DFT results

α-quartz SiO2(10-10) with 7.6 vicinal silanols per nm², after replacing 2.3 OH per nm² by Cl, 1.31 nm² cell; r2SCAN+rVV10 (remark: from a provisional projection); mean ICOHP per Cl–Si bond, added Cl with 1 Si neighbours -7.78 eV; mean ICOBI per Cl–Si bond, added Cl with 1 Si neighbors 0.85